Computed values

wurtzite AlN [P63mc, no. 186], Mg(Al)-Hf(Al) associate, charge +1, spin 1/2, about Cs symmetry by PBEsol on HSE06 geometries -> net unpaired spin on all aluminum atoms combined 0.01 electrons, net unpaired spin on all hafnium atoms combined 0.00 electrons, net unpaired spin on all magnesium atoms combined 0.02 electrons, net unpaired spin on all nitrogen atoms combined 0.96 electrons
ScAl [Pm-3m], free-standing 1.18 nm thick (100) film, 7 atomic layers, both faces Al-terminated, 300 K, current along [011] by DFT (r2SCAN) (remark: not checked against measurements) -> ballistic conductance per unit width 5.99 G₀/nm, ballistic conductance normalised to cross-sectional area 0.393 ×10¹⁵ S/m², ratio of ballistic conductance per cross-sectional area to that of the bulk 1.02, conductivity relative to bulk at the same constant relaxation time 1.05
beta-Ga2O3 [C2/m, no. 12], Zn(Ga)-S(O) associate, in its lowest form at each charge by DFT (r2SCAN) (remark: its two charges lie on unlike sites or axes; not checked against measurements) -> (+3/+1) transition level above the valence band 0.78 eV, dε(+3/+1)/dP, referenced to the VBM -20 meV/GPa, pressure coefficient of the depth of the (+3/+1) charge transition level below the conduction band edge 66 meV/GPa
C at the Σ5 (001) twist grain boundary in bcc W, interstitial, 1.99 solute atoms per nm² by PBEsol + Landauer transport (remark: the same calculation in r2SCAN missed its lab check on pure metals' clean boundaries; may not be converged) -> solute-induced increase in specific grain boundary resistance -0.060 fΩ m², AR 1.83 fΩ m², mean electron reflectivity 63.9 %, area-normalized Landauer conductance 0.3482 ×10¹⁵ S/m²
loss of H⁺ from [VOF(H2O)4]⁺ to give [VOF(OH)(H2O)3] in water by ωB97M-V/SMD//B3LYP-D4 with no outer waters and a literature proton hydration energy (remark: this method missed its lab check; the method's mean absolute error on like measurements is 4.1 log units) -> dissociation constant (pKa, 25 °C) 3.2, standard Gibbs free energy change for the reaction at 25 °C 18.2 kJ mol⁻¹
Si(100)-2×1 with the dangling bond of every dimer atom saturated by one Cl, etch step ClF3(g) → ClF (near the surface, with no covalent bond to it) + F (held as an anion, near the surface but with no covalent bond to it) + F (on the site's own Si), with the surface's Si-Si parted (the first reaction of ClF3 near the Si-Si dimer bond of (*Si)2(*SiCl)SiCl), 1.18 nm² cell by RPBE//r2SCAN+rVV10 (remark: not checked against measurements; the path was followed in a higher electronic state) -> relative energy of the product (separated reactants = 0) 0.02 eV
monoclinic HfO2 [P21/c, no. 14], V(Hf)-W(Hf) associate, net spin 1 μB at charge +1 and 0 μB at charge 0, in a metastable form at charge 0 by DD-r2SCAN (remark: one charge is never the lowest (negative U); the host also self-traps holes; such values missed their lab check) -> Eem^vert (h⁺ capture, initial q = 0) 0.60 eV, optical ionization energy (vertical) for hole detrapping from charge +1 3.91 eV
adsorbate-free Cu(100) surface, ordered monolayer of the carboxylic acid C7HF5O2 (R-COOH → RCOO* + ½ H2, R = pentafluorophenyl), 3.16 molecules per nm², 2 per cell by r2SCAN+rVV10 on rev-vdW-DF2 geometries (remark: not checked against measurements) -> ΔE_rxn per molecule (vs uncoated surface + gas, negative if favourable) -1.74 eV, work function Φ of the uncoated substrate 4.65 eV
non-crystalline In–Ga–Zn oxide with [In]:[Ga]:[Zn] = 3:2:1, In atom (bonded to 6 O at 2.12 to 2.49 Å) (the higher in coupling of 2 such), defect-free, quenched sample 3 by LAK on r2SCAN geometries (remark: such values missed their lab check, which had only other elements; a learned potential made the glass; the sign means little, as η is near 1) -> indium-115 quadrupolar coupling C_Q 218 MHz
hydroxyl-terminated α-Al2O3(0001) (15.3 μ-OH/nm²), gain peak (mostly the antisymmetric C-H stretch of CH3 bonded to C) in the infrared difference spectrum (after less before, reacting groups only, field normal to the surface, 20 cm-1 line width) of the step O-H* + Ru(EtCp)2 → O-Ru(EtCp)* + EtCpH, 1.4 nm² cell by r2SCAN+rVV10 (remark: not checked against measurements; the product may have lower forms) -> integrated absorption intensity A gained per cell, as for one IR line of equal height 10 km/mol
A-type La2O3, Sc(La) defect, charge +1, spin 1/2, about Cs symmetry, nucleus: O with 1 Sc at 2.01 Å and 3 La at 2.45 to 2.62 Å, 3.01 Å from the atom with the most spin, mean of 2 alike by r2SCAN on HSE06 geometries -> ¹⁷O quadrupole coupling constant -1.44 MHz, site spin magnetisation (Voronoi-cell integration) 0.062 electrons
non-crystalline In–Ga–Zn oxide with [In]:[Ga]:[Zn] = 2:3:1, O atom (bonded to 2 In and 1 Ga; to 2 In, 1 Ga and 1 Zn without the defect; 3.23 Å from the defect) at an O vacancy with one H 3.4 Å away (charge -1; as H on metal; the missing O was bonded to 2 In, 1 Ga and 1 Zn; the metals nearest to the vacant site are In at 1.5 Å, In at 1.8 Å, In at 2.6 Å, In at 2.8 Å and Ga at 3.4 Å) by DFT (r2SCAN) (remark: such values missed their lab check; a learned potential made the glass; metals trap two of the electrons, and in HSE06 such forms are almost never as stable as charge +1) -> NQCC C_Q for ¹⁷O 4.16 MHz, ηQ 0.72
interstitial H near the interface of ZrO2/SiO2 on Si(001), 0.4 Å into the amorphous ZrO2 from interface 2, the first interface of SiO2 with ZrO2, bonded to 1 O at charge +1, bonded to 2 Zr at charge -1 by hybrid DFT (HSE06) (remark: one site in one model; includes a wider rearrangement of the stack; its depth differs with its charge; this method missed its lab check) -> Fermi energy relative to the Si VBM at which charge states +1 and -1 are equally stable 0.66 eV, EC − Et (+1/-1, Si) 0.46 eV, (+1/-1) charge transition level above the VBM of amorphous SiO2 4.13 eV, thermodynamic transition level (+1/-1), energy below the conduction band minimum of amorphous SiO2 3.34 eV, (+1/-1) charge transition level above the VBM of amorphous ZrO2 3.76 eV, thermodynamic transition level (+1/-1), energy below the conduction band minimum of amorphous ZrO2 1.30 eV
reaction SiH* → H* + Si* on Si/Ti-terminated Ti5Si3(0001) by harmonic transition-state theory on rev-vdW-DF2 (remark: this method missed its lab check on barriers; the program warned about an electronic state; the barrier may be too low, as DFT didn't follow the whole path) -> log10(k1/s⁻¹), forward step, T = 200 °C 10.6, log10(k1/s⁻¹), forward step, T = 300 °C 11.0, log10(k1/s⁻¹), forward step, T = 400 °C 11.3, 300 °C reverse rate constant per site at unit coverages, log10(k/s⁻¹) 3.5
H3PO4-promoted Si–N hydrolysis of the silicon nitride model cluster Si(NH2)3-NHSiH3 in water, 3 further explicit waters, etchant at 1 mol/L, associative path by r2SCAN-D4/SMD//B3LYP-D4 (remark: this method missed its lab check) -> ΔG(TS4) vs. separated reactants (H transfer, 25 °C) -42.9 kJ mol⁻¹, Gibbs energy at 25 °C of the fifth transition state, in which the silicon–nitrogen bond breaks, measured from the separate reactants -37.9 kJ mol⁻¹
a 3-atom Re cluster on bare RuAl(110), lowest form found, unreacted with the surface by DFT (PBEsol) (remark: the same calculation in r2SCAN+rVV10 missed its lab check) -> energy gain per atom on clustering of isolated adatoms (positive if clustering is favourable) 0.39 eV, E_detach (one atom to an isolated adatom) 0.47 eV, energy per atom relative to the bulk metal 1.88 eV, cohesive energy per atom of the adsorbed cluster, including its bonding to the surface, vs. free atoms (positive = bound) 6.90 eV